Computed values

Formula; Symmetry; Case; Method; Remark; Result
cubic GaAs; -; Ni(Ga) center, optimal growth conditions for doping, Ni at -0.36 eV and Ga at -0.67 eV on a chemical-potential scale where the pure elements are 0; r²SCAN with HSE06 band edges; not checked against measurements; "formation energy (charge 0, Fermi level at VBM) 1.42 eV; formation energy (charge -1, Fermi level at VBM) 1.87 eV; formation energy (charge -2, Fermi level at VBM) 3.08 eV; defect formation energy with EF halfway between the VBM and CBM 1.19 eV"
cuprite (Cu2O); -; Ta(Cu) center, optimal growth conditions for doping, Ta at -6.89 eV and Cu at 0 eV on a chemical-potential scale where the pure elements are 0; r²SCAN with HSE06 band edges; "an unsure finite-size correction; not checked against measurements"; formation energy (charge +3, Fermi level at VBM) 5.58 eV
zinc-blende AlP; F-43m; Sn on P's site, in the growth that favours it most, with chemical potentials relative to the elements of 0 eV for Sn and -1.49 eV for P; r²SCAN with HSE06 band edges; "the defect may not keep this charge in a larger cell; an unsure finite-size correction; not checked against measurements"; formation energy (charge +3, Fermi level at VBM) 1.42 eV
Ta3N5; Cmcm; Zn(i) center, at the chemical-potential limit giving the lowest formation energy, Δμ(Zn) = 0 eV (elemental reference); r²SCAN with HSE06 band edges; "a lower state may be missing; not checked against measurements"; "formation energy (charge +2, Fermi level at VBM) -2.48 eV; defect formation energy with EF halfway between the VBM and CBM -0.21 eV"
2H-MoS2; P6_3/mmc; Cu(Mo) center, optimal growth conditions for doping, Cu at -0.49 eV and Mo at -2.83 eV on a chemical-potential scale where the pure elements are 0; r²SCAN+rVV10 with HSE06 band edges; "an unsure finite-size correction; not checked against measurements"; formation energy (charge -4, Fermi level at VBM) 8.95 eV
ordered inverse spinel Zn2SnO4; P4_122; Gd(Zn) center, at the 4c position, 4 × O at ⟨d⟩ = 1.99 Å, under the growth limit most favourable to the dopant (Δμ_Gd = -5.69 eV, Δμ_Zn = -0.48 eV, zero = pure element); r²SCAN with HSE06 band edges; "the guest's 4f shell is frozen; not checked against measurements"; "formation energy (charge +1, Fermi level at VBM) -1.66 eV; defect formation energy with EF halfway between the VBM and CBM -0.02 eV"
4H-SiC; -; Sc(Si) center, site 2a, first shell 4 × C at 1.88 Å on average, in the dopant's best-case growth limit, with Sc at -1.22 eV and Si at -0.53 eV versus their elemental reference phases; r²SCAN with HSE06 band edges; not checked against measurements; "formation energy (charge -1, Fermi level at VBM) 4.09 eV; defect formation energy with EF halfway between the VBM and CBM 2.52 eV"
argutite (GeO2); -; Si(Ge) center, optimal growth conditions for doping, Si at -3.61 eV and Ge at 0 eV on a chemical-potential scale where the pure elements are 0; r²SCAN with HSE06 band edges; not checked against measurements; "formation energy (charge +1, Fermi level at VBM) 0.48 eV; formation energy (charge 0, Fermi level at VBM) 0.70 eV; defect formation energy with EF halfway between the VBM and CBM 0.70 eV"
wurtzite InN; -; Al(In) center, Δμ_Al = -3.06 eV, Δμ_In = 0 eV, relative to the elemental phases; r²SCAN with HSE06 band edges; "an unsure finite-size correction; not checked against measurements"; "formation energy (charge 0, Fermi level at VBM) 0.45 eV; defect formation energy with EF halfway between the VBM and CBM 0.45 eV"
monoclinic HfO2; P21/c; C on O's site, on the 4e site with 3 Hf + 1 O neighbours at a mean 2.19 Å, in the growth that favours it most, with chemical potentials relative to the elements of 0 eV for C and -4.62 eV for O; r²SCAN with HSE06 band edges; "an unsure finite-size correction; not checked against measurements"; formation energy (charge +4, Fermi level at VBM) -5.90 eV
rhombohedral GeTe; -; Ar(i) center, at the chemical-potential limit giving the lowest formation energy, Δμ(Ar) = 0 eV (elemental reference); r²SCAN+rVV10 with HSE06 band edges; "a lower state may be missing; the defect may not keep this charge in a larger cell; not checked against measurements"; formation energy (charge +1, Fermi level at VBM) 3.05 eV
Si2ON2; Cmc21; Co on Si's site, in the growth that favours it most, with chemical potentials relative to the elements of 0 eV for Co and -1.69 eV for Si; r²SCAN with HSE06 band edges; not checked against measurements; "formation energy (charge +1, Fermi level at VBM) 3.88 eV; formation energy (charge 0, Fermi level at VBM) 4.60 eV; formation energy (charge -1, Fermi level at VBM) 6.57 eV; formation energy (charge -2, Fermi level at VBM) 10.48 eV; defect formation energy with EF halfway between the VBM and CBM 3.26 eV"
ordered In0.75Al0.25As; P-43m; Co(Al) center, ordered phase of the alloy, optimal growth conditions for incorporation, chemical potentials of -0.22 eV (Co) and -0.85 eV (Al) relative to their elemental references; r²SCAN+rVV10 with HSE06 band edges; "the defect may not keep this charge in a larger cell; not checked against measurements"; formation energy (charge +1, Fermi level at VBM) 2.06 eV
1T-HfS2; P-3m1; Cl on S's site, in the growth that favours it most, with chemical potentials relative to the elements of -2.28 eV for Cl and -1.85 eV for S; r²SCAN+rVV10 with HSE06 band edges + a hydrogenic model with r²SCAN's band mass; not checked against measurements; formation energy (charge 0, Fermi level at VBM) 0.45 eV
rhombohedral YOF; -; As(F) center, optimal growth conditions for doping, As at 0 eV and F at -4.97 eV on a chemical-potential scale where the pure elements are 0; r²SCAN with HSE06 band edges; not checked against measurements; "formation energy (charge +2, Fermi level at VBM) -0.66 eV; formation energy (charge +1, Fermi level at VBM) 2.36 eV; formation energy (charge 0, Fermi level at VBM) 5.83 eV; formation energy (charge -1, Fermi level at VBM) 9.74 eV; formation energy (charge -2, Fermi level at VBM) 14.04 eV; defect formation energy with EF halfway between the VBM and CBM 5.68 eV"
As2Se3; C2/m; C(i) center, at the chemical-potential limit giving the lowest formation energy, Δμ(C) = 0 eV (elemental reference); r²SCAN+rVV10 with HSE06 band edges; "a lower state may be missing; the defect may not keep this charge in a larger cell; not checked against measurements"; formation energy (charge +3, Fermi level at VBM) 2.48 eV